DFT results

Task: estimate the GAM result for Sr<sub>3</sub>CaAu<sub>6</sub>Ag<sub>2</sub> (F222) (0.5 GPa).
Answer: electronic DOS in a window of about ±0.4 eV centered on the Fermi energy 0.336 states/eV per atom

Task: estimate the GFN1-xTB (tight binding) result for GeSi<sub>3</sub>C<sub>3</sub> (R3m) (10 GPa).
Answer: electronic DOS in a window of about ±0.4 eV centered on the Fermi energy 0.206 states/eV per atom

Task: estimate the DFT (PBEsol) result for Pd5AuSn3 (P63/mcm).
Answer: electronic DOS in a window of about ±0.4 eV centered on the Fermi energy 0.339 states/eV per atom, Hill shear modulus 42.43 GPa, aggregate Young's modulus Y (VRH) 116.9 GPa, c<sub>11</sub> 235.1 GPa, c<sub>12</sub> 133.3 GPa and c<sub>13</sub> 113.8 GPa

Q: What does N12 give for ZnAuAg<sub>3</sub> (P1)?
A: The electronic DOS in a window of about ±0.4 eV centered on the Fermi energy is 0.262 states/eV per atom.

Task: estimate the r2SCAN meta-GGA result for Fe<sub>2</sub>Pt<sub>3</sub>Ni<sub>7</sub> (C2/m).
Answer: electronic DOS in a window of about ±0.4 eV centered on the Fermi energy 0.746 states/eV per atom, spin polarization near the Fermi level -59.75 %, Hill shear modulus 103.6 GPa, aggregate Young's modulus Y (VRH) 268.2 GPa, highest spin moment of any atom 3.324 Bohr magnetons and Voigt-Reuss-Hill Poisson ratio ν<sub>VRH</sub> 0.295

Q: What does OFR2 give for MnAu<sub>9</sub>Ni<sub>2</sub> (P4/mmm)?
A: The electronic DOS in a window of about ±0.4 eV centered on the Fermi energy is 0.778 states/eV per atom, the spin polarization near the Fermi level is 9.48 % and the highest spin moment of any atom is 4.152 Bohr magnetons.

Q: What does r2SCAN meta-GGA give for CoPdAu<sub>2</sub>In (P3m1) (uniaxial strain ε = +1% along [0001])?
A: The electronic DOS in a window of about ±0.4 eV centered on the Fermi energy is 0.467 states/eV per atom, the highest spin moment of any atom is 2.134 Bohr magnetons, the E(ε) − E(0) is 0.711 meV per atom and the uniaxial stress (+ tensile, − compressive) is 0.946 GPa.

Q: What does r2SCAN+SOC give for WCo (Pmma)?
A: The electronic DOS in a window of about ±0.4 eV centered on the Fermi energy is 0.856 states/eV per atom.

Task: estimate the r2SCAN meta-GGA result for Nb<sub>3</sub>VAs<sub>4</sub>Te<sub>4</sub> (C2) (8 GPa).
Answer: electronic DOS in a window of about ±0.4 eV centered on the Fermi energy 0.498 states/eV per atom, spin polarization near the Fermi level 28.78 % and highest spin moment of any atom 1.839 Bohr magnetons

Q: What does r2SCAN+D3(BJ) give for Ta<sub>2</sub>TiNb<sub>12</sub> (I4/m)?
A: The electronic DOS in a window of about ±0.4 eV centered on the Fermi energy is 1.382 states/eV per atom.

Task: estimate the MS1 result for PbScAuSe<sub>3</sub> (P2<sub>1</sub>/m) (at the lattice parameters of BaScAuSe<sub>3</sub>).
Answer: electronic DOS in a window of about ±0.4 eV centered on the Fermi energy 0.160 states/eV per atom

Q: What does AM05 give for copper zinc germanium sulfide (Ama2, #40) ((100) plane strained biaxially by -1.5%)?
A: The electronic DOS in a window of about ±0.4 eV centered on the Fermi energy is 0.327 states/eV per atom.

Q: What does r2SCAN meta-GGA give for Lu<sub>2</sub>SbTe (Fd-3m)?
A: The electronic DOS in a window of about ±0.4 eV centered on the Fermi energy is 0.347 states/eV per atom.

Task: estimate the rev-vdW-DF2 result for ZrTi<sub>3</sub>Se<sub>12</sub> (Cm) (uniaxial strain ε = +0.5% along [100]).
Answer: electronic DOS in a window of about ±0.4 eV centered on the Fermi energy 0.235 states/eV per atom, E(ε) − E(0) 0.155 meV per atom and uniaxial stress (+ tensile, − compressive) 0.506 GPa

Q: What does r2SCAN meta-GGA give for Au<sub>3</sub>Ag<sub>2</sub>Zn (Cmmm) ([100] axis strained by -1.5%, remaining dimensions unchanged)?
A: The electronic DOS in a window of about ±0.4 eV centered on the Fermi energy is 0.260 states/eV per atom, the E(ε) − E(0) is 1.765 meV per atom and the uniaxial stress (+ tensile, − compressive) is -2.199 GPa.

Task: estimate the GAM result for FeCdGa5 (Ama2).
Answer: electronic DOS in a window of about ±0.4 eV centered on the Fermi energy 0.386 states/eV per atom